First-principles data

## monoclinic HfO2, interstitial H atom complexed with Zr incorporated on the Hf sublattice (H_i–Zr_Hf), charge 0, spin 1/2, about C1 symmetry, nucleus: Hf with 7 O at 2.05 to 2.25 Å, 3.53 Å from the atom with the most spin
r2SCAN on HSE06 geometries results
remark: hardly checked against measurements for such a metal; this charge is never the stable one; the isotropic part lacks core polarization
A_iso(¹⁷⁷Hf): 9.28 MHz
dipolar ¹⁷⁷Hf hyperfine coupling constant T (A∥ = a_iso + 2T): -0.34 MHz